Simulation summary

According to r2SCAN, neutral hydrogen in an interstitial position in BaAg10Zn2 (space group P-1, #2) (26-atom cell, μi = μi(pure element)) has a formation energy of 0.20 eV. According to vdW-DF3-opt1, Nb4InGaB2 (space group P-6m2, #187) has a density of states within about 0.4 eV of the Fermi level of 0.343 states/eV per atom. At the WC level, SrCa2Pd2 (space group P4/mbm, #127) shows a calculated band gap of 0.00 eV. At the PBEsol+DMFT level, the (110) surface of MnAuCuAl (space group F-43m) (4.3 Å film) shows a largest lasting moment of a d shell in the paramagnet of 3.878 μB and a largest instantaneous moment of a d shell of 3.951 μB. At the rev-vdW-DF2 level, W2VMoS2Te5Se (space group P1, #1) shows a volume of 23.1 Å³ per atom. At the PBEsol level, Ga substituting for Ge in RuNiGe4 (space group I4/mcm) (12.5% Ga) shows a density of states within about 0.4 eV of the Fermi level of 0.414 states/eV per atom. At the TM level, a 2D slab of vanadyl dibromide (space group Immm, #71) (number of layers: 1) shows a magnetic moment of 0.25 μB per atom. According to HISS+SOC, the (11-20) HgAlSCl surface (space group P3m1, #156) (t_film = 9.1 Å) has a calculated band gap of 2.60 eV. At the HSE06 level, the (110) Ag4Cu surface (space group Pmmm, #47) (t_film = 4.5 Å) shows a calculated band gap of 0.00 eV. At the r2SCAN level, the (100) GeSiC surface (space group I-4m2, #119) (t_film = 10.0 Å) shows a surface energy of 1.31 J/m². At the r2SCAN+SOC level, L12 TaRh3 (space group Pm-3m, #221) shows a formation energy of -0.65 eV per atom. According to rev-vdW-DF2, Sr4SeSI4 (space group C2/m, #12) has a calculated band gap of 2.75 eV.